Simulation summary

r2SCAN-L gives a neutral Ga vacancy (next to 3 N and 1 P) in Ga2Al3N2P3 (P1) (30-atom cell, from the pure elements) (remark: doubtful: it includes the strain energy of another functional's geometry) an energy of formation of 4.13 eV.
r2SCAN+SOC gives a palladium-for-platinum substitution (next to 4 Mo and 8 W) in ordered W$_{1.5}$Mo$_{1.5}$Pt (P4mm, no. 99) (1 in 8) a ΔE$_{sub}$ of 0.93 eV.